Q: What does r²SCAN give for a neutral nitrogen monovacancy in Th5N4H8 in P-1 (under nitrogen-rich conditions)?
A: The formation energy is 4.0 eV.

Q: What does HSE06 give for Sr3PbSe4 in Cmmm?
A: The calculated direct band gap is 2.98 eV and the calculated fundamental gap including spin–orbit effects is 2.58 eV.

Q: What does HSEsol give for Cs17Pr18AuS36 in Amm2?
A: The E_f is -2.0 eV/atom.

Task: estimate the a fit to the RPA's screening (on r²SCAN's bands) result for InAsSe3 in Cmc2_1.
Answer: screening parameter μ 1.22 Å⁻¹

Q: What does HSE06 give for Cd(SH)Br in P6_3mc?
A: The calculated direct band gap is 3.69 eV.

Task: estimate the r²SCAN result for Cu3HgSe4 in P-43m.
Answer: bulk modulus K 69 GPa

Q: What does r²SCAN+rVV10 give for Ca15Mg6Sb4As2S12 in P3?
A: The atomic volume is 25 A^3/atom.

Q: What does r²SCAN give for the (211) facet of NiCuZn2 in Fm-3m (non-spin-polarized)?
A: The surface energy per unit area is 1.7 J/m².